Simulation summary

Task: estimate the r²SCAN+rVV10 result for a substrate-free HfO2 film 7 cation layers thick, cut parallel to the (011) plane of the antipolar Pbca crystal (10.0 x 5.2 x 5.0 Å reference cell for hkl, uncovered surfaces) (remark: not checked against measurements).
Answer: ⟨q_Bader⟩ of cations in cation layer 1 (surface layer = 1, average of both faces) 2.57 e, ⟨q_Bader⟩ of cations in cation layer 2 (surface layer = 1, average of both faces) 2.64 e, ⟨q_Bader⟩ of cations in cation layer 3 (surface layer = 1, average of both faces) 2.66 e and ⟨q_Bader⟩ of cations in cation layer 4 (surface layer = 1, average of both faces) 2.66 e

Q: What does r²SCAN+rVV10 give for a vacuum-separated Hf0.5Zr0.5O2 (100) slab containing 6 cation planes and constructed from the non-centrosymmetric orthorhombic structure (space group Pca2_1) (c-axis polarization, plane-by-plane Hf/Zr alternation, top and bottom each with 2 × (2 F in place of one O) per 26 Å² cell) (remark: not checked against measurements)?
A: The mean Bader charge of the cations in cation layer 1 from the face the polarization points toward is 2.76 e, the mean Bader charge of the cations in cation layer 2 from the face the polarization points toward is 2.67 e, the mean Bader charge of the cations in cation layer 3 from the face the polarization points toward is 2.67 e, the mean Bader charge of the cations in cation layer 4 from the face the polarization points toward is 2.67 e, the mean Bader charge of the cations in cation layer 5 from the face the polarization points toward is 2.67 e and the mean Bader charge of the cations in cation layer 6 from the face the polarization points toward is 2.76 e.

Task: estimate the r²SCAN+rVV10 result for a free-standing (111) film of 5 cation layers cut from monoclinic (P21/c) ZrO2 (with 4 × (O replaced by 2 F) on each face per 49 Å² cell) (remark: not checked against measurements).
Answer: ⟨q_Bader⟩ of cations in cation layer 1 (surface layer = 1, average of both faces) 2.76 e, ⟨q_Bader⟩ of cations in cation layer 2 (surface layer = 1, average of both faces) 2.67 e and ⟨q_Bader⟩ of cations in cation layer 3 (surface layer = 1, average of both faces) 2.67 e

Task: estimate the r²SCAN+rVV10 result for a free-standing (0001) film of 2 cation layers cut from wurtzite (P63mc) AlN (2×2 cell, with 3 × (F⁻ added on the positive face and H⁺ added on the negative face) per 33 Å² cell) (remark: not checked against measurements).
Answer: mean Bader charge of the cations in cation layer 1 from the face the polarization points toward 2.44 e and mean Bader charge of the cations in cation layer 2 from the face the polarization points toward 2.41 e

Q: What does r²SCAN+rVV10 give for a free-standing (001) film of 5 cation layers cut from rutile (P42/mnm) SnO2 (bare) (remark: not checked against measurements)?
A: The ⟨q_Bader⟩ of cations in cation layer 1 (surface layer = 1, average of both faces) is 2.34 e, the ⟨q_Bader⟩ of cations in cation layer 2 (surface layer = 1, average of both faces) is 2.57 e and the ⟨q_Bader⟩ of cations in cation layer 3 (surface layer = 1, average of both faces) is 2.59 e.

Task: estimate the r²SCAN+rVV10 result for a free-standing (101) film of 6 cation layers cut from rutile (P42/mnm) TiO2 (2×1 cell, with 1 H2O taken up on each face per 50 Å² cell) (remark: not checked against measurements).
Answer: ⟨q_Bader⟩ of cations in cation layer 1 (surface layer = 1, average of both faces) 2.30 e, ⟨q_Bader⟩ of cations in cation layer 2 (surface layer = 1, average of both faces) 2.35 e and ⟨q_Bader⟩ of cations in cation layer 3 (surface layer = 1, average of both faces) 2.36 e

Task: estimate the r²SCAN+rVV10 result for a free-standing (110) film of 10 cation layers cut from rock salt (Fm-3m) MgO (2×2 cell, with 2 × (O replaced by 2 F) on each face per 50 Å² cell) (remark: not checked against measurements).
Answer: ⟨q_Bader⟩ of cations in cation layer 1 (surface layer = 1, average of both faces) 1.69 e, ⟨q_Bader⟩ of cations in cation layer 2 (surface layer = 1, average of both faces) 1.67 e, ⟨q_Bader⟩ of cations in cation layer 3 (surface layer = 1, average of both faces) 1.67 e, ⟨q_Bader⟩ of cations in cation layer 4 (surface layer = 1, average of both faces) 1.67 e and ⟨q_Bader⟩ of cations in cation layer 5 (surface layer = 1, average of both faces) 1.67 e

Task: estimate the r²SCAN+rVV10 result for a substrate-free (001) film of beta-Ga2O3 (C2/m) made up of 6 cationic layers (indexed with a = 12.2 Å, b = 3.0 Å, c = 5.8 Å, (2×1) slab, each surface with 2 adsorbed H2O per 37 Å²) (remark: not checked against measurements).
Answer: ⟨q_Bader⟩ of cations in cation layer 1 (surface layer = 1, average of both faces) 1.96 e, ⟨q_Bader⟩ of cations in cation layer 2 (surface layer = 1, average of both faces) 1.96 e and ⟨q_Bader⟩ of cations in cation layer 3 (surface layer = 1, average of both faces) 1.96 e